First-principles data

NiSc [Pm-3m, #221], biaxial ε∥ = -3%, (001) plane
functional: MACE-MPA-0 (machine-learned potential)
E(ε) − E(0): 17.77 meV per atom
average in-plane stress (tensile positive): -5.887 GPa